Computed values

GGA-PBE predicts that cubic Li3Ca in Pm-3m (remark: doubtful: it includes the strain energy of another functional's geometry) has an energy of mixing from Ca and Li in the Fm-3m structure of 59.18 meV/atom.